At the scalar-relativistic CCSD(T) level, an isolated pair of neutral C and Cu atoms (lowest electronic state found, classical scattering by the repulsive part of the potential, by centre-of-mass energy) (remark: not checked against measurements) shows a MTCS at 100 eV of 1.87 Å², a MTCS at 300 eV of 1.08 Å², a MTCS at 1000 eV of 0.519 Å² and a MTCS at 3000 eV of 0.214 Å².

At the HISS level, Ru_Hf in monoclinic HfO₂ (total magnetization (μB): 1 for q = -3, 0 for q = -4, metastable minimum for q = -3) (remark: one charge is never the lowest (negative U); a lower electronic state was found; such values missed their lab check) shows a vertical defect-to-conduction-band transition energy, initial charge -4 of 2.79 eV.

At the optB88-vdW//r2SCAN+rVV10 level, an inhibitor layer of pyridine (bound by pyridine → pyridine*) on wurtzite-structure (B4) CoO(0001) with 5.7 bridging OH per nm², standing in for the native oxide of cobalt (1.40 nm² supercell) (remark: r2SCAN+rVV10 missed its lab check on layers' densities and losses; this layer may not form; this method nearly closes the oxide's gap) shows a saturation coverage, until sites run out or further molecules gain over 0.5 eV less than the first of 2.8 molecules per nm².

According to B2GP-PLYP-D3(BJ)//ωB97X-D3(BJ), gaseous Mo(iPrCp)H (name: hydrido(isopropylcyclopentadienyl)molybdenum) (remark: not checked against measurements; a ground state's spin is unsure) has a vertical ionisation energy (VIE) of 6.40 eV, an adiabatic ionization energy (AIE) of 6.11 eV, an electron affinity at the fixed neutral geometry of 0.59 eV, an EA_adiab of 0.68 eV and an anion vertical electron detachment energy (VEDE) of 1.04 eV.